Simulation summary

formula  space group  method  result
ordered SrBr0.5Cl1.5  P-4m2  DFT-PBEsol  orientationally averaged effective hole mass (harmonic average) 0.999 mₑ; isotropic shear modulus μ (Hill approximation) 12.61 GPa; E_VRH 33.91 GPa; maximum zone-centre phonon frequency ω_max of the modelled cell 188.3 cm^-1; excess enthalpy over a mechanical mixture of Fm-3m SrCl2 and Fm-3m SrBr2 11.42 meV/atom; Voigt-Reuss-Hill Poisson ratio ν_VRH 0.344
HgSn4SeTe4  I4mm  DFT-HSE06  volume per atom 30.7 Å^3/atom
Hf4ZnAlN2  P-6m2  DFT (LDA)  calculated band gap 0.00 eV
ScAgS2  P3m1  DFT-r2SCAN  calculated band gap 1.83 eV